Calculated properties

cyclo[C(CH3)(SiCl2)CHCHCHCH] adsorbed on Si-terminated HfSi(210) (axes b < c < a) by rev-vdW-DF2 -> C-Si bond length within the adsorbate 1.93 Å, longest Si-Cl bond length within the adsorbate 2.37 Å